Calculated properties

## gaseous MoS2, name: molybdenum disulfide
binary-encounter-Bethe (BEB) theory on Hartree-Fock orbitals with an ωB97M-V threshold results
remark: not checked against measurements; its ionization threshold is unsure; Hartree-Fock's electronic state may differ from DFT's
total ionisation cross section σ$_{ion}$ for 10 eV electrons: 0.364 Å²
total ionisation cross section σ$_{ion}$ for 12 eV electrons: 1.18 Å²
total ionisation cross section σ$_{ion}$ for 15 eV electrons: 3.34 Å²
total ionisation cross section σ$_{ion}$ for 20 eV electrons: 6.36 Å²
total ionisation cross section σ$_{ion}$ for 30 eV electrons: 9.79 Å²
total ionisation cross section σ$_{ion}$ for 50 eV electrons: 12.0 Å²

## H transfer from adsorbed Cp to the Al/Sc-terminated Al$_3$Sc(111) surface to form cyclo[CCHCHCHCH]* and H*
RPBE//rev-vdW-DF2 results
remark: not checked against measurements
energy of reaction with all species adsorbed separately: 0.31 eV

## the reaction TaBr5(g) + 2 SiCl4(g) + 13/2 H2(g) → TaSi2(s) + 5 HBr(g) + 8 HCl(g)
r2SCAN+rVV10//rev-vdW-DF2 results
remark: this method missed its lab check, putting depositions too far uphill
electronic contribution to the reaction energy: 8.98 eV
thermodynamic driving force as ΔG of reaction at 200 °C, each gas at 1 bar: 6.25 eV
thermodynamic driving force as ΔG of reaction at 300 °C, each gas at 1 bar: 5.69 eV
thermodynamic driving force as ΔG of reaction at 400 °C, each gas at 1 bar: 5.14 eV

## gas-phase ion-pair formation e⁻ + Mo(NtBu)Me → Mo(NtBu)⁺ + CH3⁻ + e⁻
PBE0-D3(BJ)//ωB97X-D3(BJ) results
remark: not checked against measurements
thermodynamic threshold energy at 0 K: 8.82 eV

## rutile TiO2 with 2 Al for Ti and 1 O vacancy in 16 formula units, lowest arrangement found, (101) film clamped to the lattice of RuO2, space group P1, the ideal rutile cell's axes
r2SCAN+rVV10 results
remark: not checked against measurements; the rutile cell can't hold a distortion that may lower it; for one orientation of the dopants; the cell is polar, so this may be a frozen ferroelectric's response; undoped rutile TiO2 comes out much too soft; includes local shifts around the defects
ionic polarization calculated from formal charges: 7.7 μC/cm2

## SiHF$_2$⁻ formation by electron attachment to gas-phase SiHF$_2$I with loss of a neutral iodine atom
ωB97M-V//ωB97X-D3(BJ) results
remark: not checked against measurements
thermodynamic threshold energy at 0 K: 1.51 eV

## F occupying the oxygen site in amorphous 2:1:2 In-Ga-Zn oxide, average over sites
r2SCAN meta-GGA results
remark: a learned potential made the glass; not checked against measurements
ΔE$_{rxn}$ of O vacancy filling (½F$_2$ reference, charge +2 → +1, E$_F$ = E$_C$, negative when favored): -4.42 eV

## splitting of AsCl$_2$(NCO)⁺ in vacuum into neutral AsCl$_2$ and the NCO cation
ωB97M-V//ωB97X-D3(BJ) results
remark: not checked against measurements
0 K dissociation energy: 4.65 eV

## clean iridium (111) surface, reaction MoCl5 → MoCl4* + Cl*, cell footprint 1.02 nm², gas pressure set to 10 Pa
transition-state theory on r2SCAN+rVV10 results
remark: this method missed its lab check on sticking probabilities
E$_a$(from adsorbed state, 250 °C) in the Arrhenius rate law: 0.14 eV
log₁₀ of the Arrhenius prefactor for the surface reaction starting from the adsorbed state, in s⁻¹, at 250 °C: 12.9
log10(k/s⁻¹) from the adsorbed state at 250 °C: 11.5
log10(k$_{rev}$/s⁻¹) at 250 °C: 8.6
log10 of the forward turnover frequency in s⁻¹ at 250 °C, neglecting the reverse reaction: 4.1

## H–Si(100)(2×1) with one Si–H bond per dimer atom, band of the rock of CH3 bonded to N (the 3rd highest in wavenumber of 3 such; 4 modes per cell) at the reacting site after the step Si-H* + HfCp(NMe2)3 → Si-Hf(C5H5)(NMe2)2* + HNMe2, in-plane cell area of 1.2 nm²
rev-vdW-DF2 results
remark: not checked against measurements; the product may have lower forms
out-of-plane IR intensity per cell: 1.1 km/mol

## amorphous SiO2 with 4.1 OH per nm², reaction O-H* + Hf(NEtMe)4 → O-Hf(NEtMe)3* + HNEtMe (Hf(NEtMe)4 = tetrakis(ethylmethylamido)hafnium) at a full inhibitor layer of (dimethylamino)trimethylsilane (bound by SiMe3(NMe2) + H* → SiC3H9* + C2H7N; 2.8 per nm²), less one molecule per cell,, 1.45 nm² cell
rev-vdW-DF2//r2SCAN+rVV10 results
remark: not checked against measurements; from a constrained structure, not a true saddle; one patch of a glass that a learned potential made; the slab has a lower form
apparent barrier (transition state vs. separated reactants): -0.30 eV
activation energy E$_a$ referenced to the adsorbed state: 0.45 eV

## Rh (elemental rhodium) (Fm$\bar{3}$m), (111)[11$\bar{2}$] shear at a constant hydrostatic pressure of 8 GPa, other stress components relaxed, stress and strain relative to the hydrostatic state
DFT (PBEsol) results
remark: not checked against measurements
theoretical strength in shear τ$_{th}$ (first local maximum of the Cauchy stress): 15.1 GPa
γ$_{eng}$ at τ$_{peak}$: 15.7 %

## amorphous 3:1:2 indium-gallium-zinc oxide, O atom (bonded to 1 In and 2 Zn; 3.07 Å from the defect) at an O vacancy holding one H (charge +1; as H on metal; the missing O was bonded to 1 In, 1 Ga and 2 Zn; nearest metals Zn at 2.0 Å, Zn at 2.0 Å, In at 2.5 Å, Ga at 2.9 Å and Ga at 3.2 Å)
LAK on r2SCAN geometries results
remark: such values missed their lab check; a learned potential made the glass; the sign means little, as η is near 1
C_Q (e²qQ/h) of ¹⁷O: 4.10 MHz

## isolated system of one neutral iron atom and one neutral iodine atom, b = 0 trajectory on the lowest electronic state found, as a function of relative translational energy
scalar-relativistic LDA results
remark: not checked against measurements
closest-approach distance at 1 eV: 1.779 Å
closest-approach distance at 3 eV: 1.710 Å
closest-approach distance at 10 eV: 1.563 Å
closest-approach distance at 30 eV: 1.362 Å
closest-approach distance at 100 eV: 1.097 Å
closest-approach distance at 300 eV: 0.862 Å

## amorphous SiCN:H with a hydrogen content of 39 at.% (simulation cell Si$_{36}$N$_{22}$C$_{28}$H$_{54}$), reaction Si-CH3 + H2O → Si-OH + CH4 of one molecule with one Si-CH3 bond, at one 1.85 Å bond picked for a low product, with the attacked Si bonded to 2 N and 2 C, and the leaving C to 3 H and 1 Si at angles of 108°, 110° and 114° to the bond, with the molecule beside it, before it reacts
r2SCAN+rVV10 results
remark: the glass is a bond-switching model
net charge on the attacked Si by Bader partitioning: 2.96 e
net atomic charge of the leaving C from Bader analysis: -0.70 e
Bader charge of the molecule-derived O: -1.26 e
QTAIM charge of the transferred H atom: 0.61 e

## β-gallium sesquioxide, As replacing O, O site type: 3 × Ga at mean 1.87 Å, spin polarization 1 μB at q = +2 and 0 μB at q = +1, metastable minimum used for q = +2
r2SCAN + one-dimensional multiphonon theory with HSE06 coupling results
remark: one charge is never the lowest (negative U); the carrier changes its orbital on the way; other routes probably dominate; depends on where the coupling is taken; such values missed their lab check badly, and real capture can be far faster
electron-capture cross section of the +2 charge state at 300 K, direct multiphonon process: 3.6e-20 cm²

## elementary step CHOH* + * → COH* + H* on C54-TiSi$_2$(111) with Si termination
r2SCAN+rVV10//rev-vdW-DF2 results
remark: not checked against measurements
energy of reaction with all species adsorbed separately: 0.19 eV

## amorphous HfO$_2$ surface with F at an areal density of 6.7 atoms/nm², C atom (in C2H3O2; bonded to 2 O and C) of reacted acetic acid (split into C2H3O2 (on Hf) and H (on O)), θ = 0.84 nm⁻²
PBEsol ΔSCF on r2SCAN+rVV10 geometries results
remark: not checked against measurements; one small patch, and a learned potential made the glass; the surface is metastable, as it has a lower form; other products may be lower; less sure, as electrons probably drifted into a level that the hole pulls down
ΔE$_B$(C 1s) relative to C coordinated by 2 O and one C in AcOH gas: -0.61 eV

## amorphous Si2N2O with 1.7 NH2, 3.4 OH and 3.4 NH per nm², reaction N-H* + PCl3 → N-PCl2* + HCl, 1.18 nm² cell
ωB97M-V//r2SCAN+rVV10 results
remark: r2SCAN+rVV10 missed its lab check on barriers; its edge-sharing tetrahedra may be unusually reactive; one patch of a glass that a learned potential made; the saddle covers only part of the step; the slab has a lower form
activation energy E$_a$ referenced to the adsorbed state: 1.10 eV
apparent barrier (transition state vs. separated reactants): 0.52 eV

## the gas-phase dissociative ionization e⁻ + SnCpCl3 → SnCl3 + Cp⁺ + 2 e⁻
B2GP-PLYP-D3(BJ)//ωB97X-D3(BJ) results
remark: not checked against measurements
thermodynamic threshold energy at 0 K: 10.51 eV

## cubic diamond (carbon), Ti on a lattice site, most stable geometry for each charge state
DD-r2SCAN results
(0/-) charge transition level above the VBM: 4.30 eV
∂(ε(0/-1) − E$_{VBM}$)/∂P: 8 meV/GPa
linear pressure coefficient of E$_{CBM}$ − ε(0/-1): -3 meV/GPa

## isolated system of one neutral beryllium atom and one neutral tin atom, zero of energy at infinitely separated atoms, lowest electronic state obtained
scalar-relativistic MP2 results
remark: not checked against measurements
interaction energy at a separation of 0.4 Å: 811.9 eV
interaction energy at a separation of 0.45 Å: 600.7 eV
interaction energy at a separation of 0.5 Å: 457.9 eV
interaction energy at a separation of 0.6 Å: 274.9 eV
interaction energy at a separation of 0.7 Å: 165.2 eV
interaction energy at a separation of 0.8 Å: 101.7 eV

## polar orthorhombic (Pca21) HfO2 with Gd on 6.25% of the cation sites, Ce on 3.12% of the cation sites and compensating vacancies on 1.56% of the O sites, stress-free, one quasi-random Hf29Gd2CeO63 cell, uniform polarization reversal with the polar and spacer layers swapping roles
r2SCAN+rVV10 results
remark: another path to the same state is lower; 4f levels left out
transition-state cell volume normalised by the number of cation sites: 35.68 Å³
computed bandgap (at the transition state): 2.17 eV

## gaseous MnOCl2⁺, rearranged, cation of: dichlorooxomanganese
ωB97M-V//ωB97X-D3(BJ) results
GS spin multiplicity: 5

## MgO (Fm-3m), C on O's site, charge +1, spin 3/2, about Oh symmetry, nucleus: O with 6 Mg at 2.10 to 2.13 Å, 2.96 Å from the atom with the most spin, mean of 12 alike
HSE06 hybrid DFT results
¹⁷O principal hyperfine coupling constant (smallest in magnitude): -1.27 MHz
oxygen-17 hyperfine interaction tensor eigenvalue with the middle absolute value: -1.31 MHz
¹⁷O A-tensor eigenvalue of largest magnitude: -8.97 MHz
core-polarization contribution to the ¹⁷O isotropic hyperfine coupling constant: 1.90 MHz

## Zn and Ti co-doped wurtzite AlN (16.7% and 16.7% of cation sites, respectively), (0001) film, +3% epitaxial strain, one Al$_{32}$Zn$_8$Ti$_8$N$_{48}$ SQS supercell
r2SCAN+rVV10 results
average Bader charge per Al atom: 2.49 e
average Bader charge per Zn atom: 1.11 e
average Bader charge per Ti atom: 2.05 e
average Bader charge per N atom: -2.19 e

## isolated system of one neutral nickel atom and one neutral molybdenum atom, zero of energy at infinitely separated atoms, lowest electronic state obtained
scalar-relativistic MP2 results
remark: not checked against measurements; far from CCSD(T), as second order isn't enough
interaction energy at a separation of 1.4 Å: 10.43 eV
interaction energy at a separation of 1.5 Å: 4.428 eV

## the reaction CH3CH2CH3* → CH3CH2CH2* + H* on Al/Co-terminated CoAl(110)
rev-vdW-DF2 results
d$_{TS}$(C-H), breaking bond: 1.57 Å
imaginary frequency of the transition state (magnitude, rigid slab): 942 cm^-1
transition-state net Bader charge of the adsorbate: -0.26 e
ZPVE correction to the forward barrier height: -0.13 eV

## otherwise H-covered 4H-SiC(11-20), reaction B(CH3)3(g) → B(CH3)2* + CH3* (dissociative adsorption; B(CH3)2 goes to the C atom and CH3 to the Si atom) at two bonded surface atoms (bare Si and bare C), 1.07 nm² cell
r2SCAN+rVV10 results
zero-point energy correction to the activation energy from the adsorbed state: -0.03 eV
change in the transition-state energy on including ZPE, versus separated reactants: -0.03 eV
zero-point correction to E$_{ads}$ before reaction: 0.00 eV
difference in zero-point energy between the product and the separated reactants (product minus reactants): 0.03 eV

## gas-phase reaction SbMe2Cl → SbMe2 + Cl
PBE0-D3(BJ) results
bond dissociation enthalpy at 298 K: 347.1 kJ/mol
ΔS(298 K, 1 bar) for the reaction: 128 J/(mol K)

## NiAl (nickel monoaluminide) (Pm$\bar{3}$m), Ge diffusing by the vacancy mechanism, substitutional on the Ni site, paired with V_Ni
PBEsol on r2SCAN geometries results
remark: not checked against measurements; an upper bound; activation energies built on it missed their lab check
barrier to long-range 3D migration: 2.62 eV
energy of the highest solute–vacancy exchange transition state above the lowest-energy solute–vacancy pair: 1.91 eV

## Mo (molybdenum) (Im$\bar{3}$m), (310) face, unreconstructed (110) vicinal
DFT (PBEsol) results
remark: not checked against measurements
surface formation energy: 3.48 J/m2
expt.: Mo (bcc, Im-3m): mean surface energy = 2.2 J/m²